Simulation summary

Calculations on CaMgAu4Zn2 [R-3m] with r2SCAN yield a D(E_F) of 0.31 per eV per atom.
With r2SCAN+U, we obtain for trigonal BiFePtO₆ (bismuth iron platinum oxide) [P-31c, trigonal] a D(E_F) of 0.072 per eV per atom.
With r2SCAN, we obtain for tetragonal ScHf₂Pd₃ intermetallic [P4/mmm, tetragonal] a D(E_F) of 0.84 per eV per atom.
With r2SCAN, we obtain for tetragonal La₆Mg₂CoN (lanthanum magnesium cobalt nitride) [I4/m, tetragonal] a D(E_F) of 1.08 per eV per atom.
Calculations on monoclinic Pt₅Zn intermetallic [C2/m, monoclinic] with r2SCAN yield a D(E_F) of 0.94 per eV per atom.
With r2SCAN, we obtain for orthorhombic Sc₃TaN₄ (scandium tantalum nitride) [Cmmm, orthorhombic] a D(E_F) of 0.21 per eV per atom.
With r2SCAN, we obtain for monoclinic Ba₂Ni₂Al intermetallic [C2/c, monoclinic] a D(E_F) of 0.55 per eV per atom.
With r2SCAN, we obtain for Ni5PdCu6 [Immm] a D(E_F) of 0.76 per eV per atom.
With r2SCAN, we obtain for cubic Mg₃GaN (magnesium gallium nitride) [Pm-3m, cubic] a D(E_F) of 0.27 per eV per atom.
Calculations on cubic Er₄Rh₇Ge₆ (erbium rhodium germanide) [Im-3m, cubic] with r2SCAN yield a D(E_F) of 0.48 per eV per atom.
Calculations on orthorhombic VFeB (vanadium iron boride) [Pmma, orthorhombic] with r2SCAN yield a D(E_F) of 0.55 per eV per atom.
Calculations on tetragonal MgAg₅Al₂ intermetallic [I4/mmm, tetragonal] with r2SCAN yield a D(E_F) of 0.21 per eV per atom.
With r2SCAN, we obtain for orthorhombic Dy₂OsB₆ (dysprosium osmium boride) [Pbam, orthorhombic] a D(E_F) of 0.068 per eV per atom.
With r2SCAN, we obtain for tetragonal Zr₃Zn₄ intermetallic [I4/mmm, tetragonal] a D(E_F) of 0.56 per eV per atom.
With r2SCAN+rVV10, we obtain for tetragonal La₅Bi₄Sb (lanthanum bismuth antimonide) [I4/m, tetragonal] a D(E_F) of 0.074 per eV per atom.
With r2SCAN, we obtain for cubic Ag₂ZrAl intermetallic [Fm-3m, cubic] a D(E_F) of 0.33 per eV per atom.
With r2SCAN, we obtain for tetragonal Ti₅Ru₄Ag intermetallic [P4/mmm, tetragonal] a D(E_F) of 0.51 per eV per atom.
With r2SCAN, we obtain for monoclinic La₃Au₈Ga₃ intermetallic [C2/m, monoclinic] a D(E_F) of 0.46 per eV per atom.
Calculations on orthorhombic CaRuB₄ (calcium ruthenium boride) [Pbam, orthorhombic] with r2SCAN yield a D(E_F) of 0.32 per eV per atom.
With r2SCAN, we obtain for orthorhombic Rh₂CuZn₃ intermetallic [Cmmm, orthorhombic] a D(E_F) of 0.17 per eV per atom.
With r2SCAN, we obtain for tetragonal Mg₂Au₃Sn intermetallic [P4/mmm, tetragonal] a D(E_F) of 0.24 per eV per atom.
Calculations on monoclinic Ca₃Al₂ intermetallic [C2/c, monoclinic] with r2SCAN yield a D(E_F) of 0.56 per eV per atom.
With r2SCAN, we obtain for LiCdZn2F8 [C2/m] a D(E_F) of 0.34 per eV per atom.
Calculations on monoclinic SiTeSe [C2/m, monoclinic] with r2SCAN+rVV10 yield a D(E_F) of 0.35 per eV per atom.